Crystal, Case, Theory, Remark, Result
MeCp* layer on Rh(100), surface cell area 1.82 nm², RPBE//rev-vdW-DF2, not checked against measurements, "E_f per adsorbate at 0.6 nm⁻² (average, referenced to CH4(g) and H2(g)) 5.87 eV; E_f per adsorbate at 1.1 nm⁻² (average, referenced to CH4(g) and H2(g)) 5.93 eV; E_f per adsorbate at 1.7 nm⁻² (average, referenced to CH4(g) and H2(g)) 6.00 eV; E_f per adsorbate at 2.2 nm⁻² (average, referenced to CH4(g) and H2(g)) 6.06 eV; E_f per adsorbate at 2.8 nm⁻² (average, referenced to CH4(g) and H2(g)) 6.31 eV"
"pentane-2,4-dionate on the Ir(100) surface", "1.19 nm² cell, acac: acetylacetonate", optB88-vdW//rev-vdW-DF2, not checked against measurements; at best metastable in rev-vdW-DF2; lies above a mixture of thinner and denser layers in rev-vdW-DF2, "Ē_f per adsorbate (θ = 4.2 nm⁻², zero of energy: CH4(g), H2O(g), H2(g)) 4.59 eV"